{"compound": "InP(100)-(2×2), ending in P dimers with one H each", "system": "surface P atom (bonded to H, P and 2 In; 0.4 Å below the surface's top heavy atom; one of 4 alike)", "method": "r2SCAN+rVV10", "d_P-H [Å]": 1.42, "bonded P–P distance [Å]": 2.24, "d_P-In [Å]": 2.64}
{"compound": "gaseous (tert-butyl)phosphine (PH2(tBu))", "system": "P atom (bonded to 2 H and C), isolated molecule", "method": "r2SCAN+rVV10", "d_P-H [Å]": 1.42, "d_P-C [Å]": 1.88}
{"compound": "bare β-Si3N4(0001)", "system": "P atom (in PH2; bonded to 2 H, and to Si of the surface) of reacted PH3 (split into PH2 (on Si) and H (on N)), coverage 0.67 per nm²", "method": "r2SCAN+rVV10", "remark": "the surface is metastable, as it has a lower form; other products may be lower", "d_P-H [Å]": 1.42, "adsorbate–surface P–Si bond length [Å]": 2.27, "vertical distance above the highest heavy atom of the adsorbate-free surface [Å]": 1.7}
{"compound": "clean C54-TiSi2(001)", "system": "P atom (in PH2; bonded to 2 H, and to Si and Ti of the surface) of reacted PH3 (split into PH2 (on Si and Ti) and H (on Si and Ti)), coverage 0.64 per nm²", "method": "r2SCAN+rVV10", "remark": "the thin slab distorts; the surface is metastable, as it has a lower form; other products may be lower", "d_P-H [Å]": 1.42, "adsorbate–surface P–Si bond length [Å]": 2.29, "adsorbate–surface P–Ti bond length [Å]": 2.55, "vertical distance above the highest heavy atom of the adsorbate-free surface [Å]": 1.9}